Nb2Mn (space group P-3m1) / SevenNet-0 (machine-learned potential) / average volume per atom 16.2 Å^3/atom
α-MoB2, substitutional sulfur on the boron site, 1 out of 16 / optB88-vdW / density of electronic states g(E) within roughly 0.4 eV on either side of the Fermi level 0.303 states/eV per atom
SbBr3 (space group R-3), substitutional lead on the antimony site, 1 out of 8 / r2SCAN+D3(BJ) / theoretical widest DOS gap near the Fermi level E_F 2.720 eV / theoretical energy separation between the highest filled and lowest empty states 0.000 eV
Hg2ZnTeS2 (space group Cm), neutral tellurium on the zinc site, 30-atom supercell / r²SCAN / theoretical widest DOS gap near the Fermi level E_F 0.304 eV / theoretical energy separation between the highest filled and lowest empty states 0.103 eV
TiMoN2 (space group P-3m1), substitutional carbon on the nitrogen site, 1 out of 18 / GGA-PBEsol / energy of substitution 2.07 eV
ReSb4 (space group P-1), (010) facet, d_slab = 19.4 Å / GGA-PBEsol / theoretical energy gap 0.00 eV
ordered AlAs0.75P0.25 (space group P-43m) / GGA-PBE (remark: doubtful: it includes the strain energy of another functional's geometry) / energy of mixing ΔE_mix (reference states: AlAs and AlP, both in space group F-43m) 5.644 meV/atom
ordered Ge0.5Si0.5O2 (space group P21), (001) facet, d_slab = 21.4 Å / PBE0@PBE / theoretical energy gap 5.24 eV
PdTa2S3Se3 (space group Cm), isolated sheet, 1-layer slab / r²SCAN / theoretical energy gap 0.00 eV
La3Pb7 (space group Cmmm) / GGA-PBEsol / heat of formation -0.54 eV/atom
ordered GaSe0.5S0.5 (space group R3m), isolated sheet, 3L / HSE06@PBE / theoretical energy gap 2.11 eV
NiRu (space group P4/mmm), (101) facet, d_slab = 8.5 Å / AM05 (remark: doubtful: it includes the strain energy of another functional's geometry) / surface energy γ 2.58 J/m^2